First-principles data

ordered Hf<sub>2.5</sub>Zr<sub>0.5</sub>C<sub>2</sub>N (No. 12) | DFT (PBEsol) | cell volume per atom: 12 Å3/atom
VHf<sub>2</sub>NbC<sub>4</sub> (No. 12) | MACE-MPA-0 (machine-learned potential) | cell volume per atom: 11 Å3/atom
Co<sub>5</sub>Te<sub>6</sub> (No. 148) | DFT (PBEsol) | cell volume per atom: 18 Å3/atom
HfTiSnSe3S3 (Cm) | PET-OMat-S+D3(BJ) (machine-learned potential) | cell volume per atom: 22 Å3/atom
BaPbHf<sub>2</sub>O<sub>6</sub> (No. 225) | HSE06 hybrid DFT | cell volume per atom: 14 Å3/atom
CsAc<sub>2</sub>F<sub>7</sub> (No. 65) | r2SCAN meta-GGA | cell volume per atom: 23 Å3/atom
KNaTl2Cl8 (I-4) | r2SCAN meta-GGA | cell volume per atom: 28 Å3/atom
Ir<sub>4</sub>Pt<sub>5</sub> (No. 139) | PET-OMat-S (machine-learned potential) | cell volume per atom: 15 Å3/atom